Crystal & System & Functional & Remark & Result \\
\hline
reaction Si$_3$H$_8$* → SiH$_3$SiH$_2$* + SiH$_3$* on Si-terminated NiSi$_2$(111) whose surface already holds 5.2 CH$_2$CHCH$_2$ per nm² & slab cell with a surface area of 1.15 nm² & RPBE//rev-vdW-DF2 & the surface itself rearranges; the layer rearranges into a higher form than its reference, and a lower one may exist; the layer has a lower arrangement that the search missed; the search may have missed a lower arrangement of the layer; no saddle, and the path may rise further & energy of the proposed path's top above the separately adsorbed products 1.67 eV \\
SiH$_4$* → SiH$_3$* + H* on NiSi(111) (Ni/Si-terminated) with 1.3 nm⁻² of preadsorbed N,N'-diisopropylacetamidinate & 1.54 nm² cell, iPr-amd: N,N'-diisopropylacetamidinate & optB88-vdW//rev-vdW-DF2 & the same calculation in rev-vdW-DF2 missed its lab check on clean surfaces' barriers; no saddle was found on the path & energy of the proposed path's top above the separately adsorbed products 1.31 eV \\
surface Si$_3$H$_8$ splitting into SiH$_3$SiH$_2$ and SiH$_3$, all adsorbed, on Co/Si-terminated CoSi(100) precovered with 8.5 Cl per nm² & slab cell with a surface area of 1.17 nm² & RPBE//rev-vdW-DF2 & the surface itself rearranges; the layer rearranges into a higher form than its reference, and a lower one may exist; no saddle, and the path may rise further; the top lies below the separated reactants or products & energy of the proposed path's top above the separately adsorbed products -0.09 eV \\
SiH$_2$I$_2$(ads) → SiH$_2$I(ads) + I(ads) on C54 TiSi$_2$(111) (Si termination, CH$_3$CH(CH$_3$)O precoverage 4.4 nm⁻²) & slab cell with a surface area of 1.36 nm² & RPBE//rev-vdW-DF2 & the surface itself rearranges; the layer rearranges into a higher form than its reference, and a lower one may exist; the layer has a lower arrangement that the search missed; counts from the reactant's rearranged layer; the top may be too high, as its layer is in a higher form than the reactant's; the search may have missed a lower arrangement of the layer; getting through the layer probably has a higher barrier; no saddle, and the path may rise further & energy of the proposed path's top above the separately adsorbed products 0.29 eV \\
the reaction H2O2* → 2 OH* on Mo(110) precovered with 2.7 CH2CHCH2 per nm² & 1.12 nm² cell & optB88-vdW//rev-vdW-DF2 & the same calculation in rev-vdW-DF2 missed its lab check on clean surfaces' barriers; no saddle, as the path falls straight to the products; a reactant or product has no intact minimum & energy of the proposed path's top above the separately adsorbed products 5.18 eV; energy of the proposed path's top relative to the gas-phase reactant -0.81 eV \\
the reaction SiH3CH3* → SiH2CH3* + H* on Si-terminated TaSi2(10-12) precovered with 6.5 I per nm² & 1.53 nm² cell & rev-vdW-DF2 & this method missed its lab check on clean surfaces' barriers; an adsorbed state may be short-lived; the surface itself rearranges; the barrier may be far too high, as the path may not begin at the reactant's lowest pose; the layer rearranges into a higher form than its reference, and a lower one may exist; the search may have missed a lower arrangement of the layer; the barrier may be far too high, as the top wasn't joined to the reactant; getting through the layer probably has a higher barrier; no saddle, as the path falls straight to the products & energy of the proposed path's top above the separately adsorbed products 0.64 eV \\
H loss from SiH$_3$CH$_3$* to give SiH$_2$CH$_3$* and H* on the Si-terminated (10-12) facet of NbSi$_2$ already carrying 16.9 Nb adatoms per nm² & slab cell with a surface area of 1.53 nm² & rev-vdW-DF2 & this method missed its lab check on clean surfaces' barriers; the surface itself rearranges; the layer rearranges into a lower form than its reference; an adsorbed state may be short-lived; the layer is metastable; no saddle, as the path falls straight to the products & energy of the proposed path's top above the separately adsorbed products 1.05 eV \\
reaction AlH(CH3)2* → AlH(CH3)* + CH3* on Al-terminated RuAl(100) precovered with 3.1 (Cp) per nm² & slab cell with a surface area of 1.61 nm² & r²SCAN+rVV10//rev-vdW-DF2 & the same calculation in rev-vdW-DF2 missed its lab check on clean surfaces' barriers; no saddle, and the path may rise further & energy of the proposed path's top above the separately adsorbed products 0.67 eV \\